tetragonal C4Mo3Nb3 (space group P4mm, No. 99)
functional: MACE-MPA-0 (machine-learned potential)
bulk modulus B: 324 GPa

NaCl-type lithium bromide
functional: DFT-PBE
bulk modulus B: 26 GPa
observed: bulk modulus 23.8 GPa

tetragonal Co2NbNi (space group P4/mmm, No. 123)
functional: PET-OMat-S (machine-learned potential)
bulk modulus B: 204 GPa

tetragonal GePbSi14 (space group P-42m, No. 111)
functional: GFN1-xTB (tight binding)
bulk modulus B: 77 GPa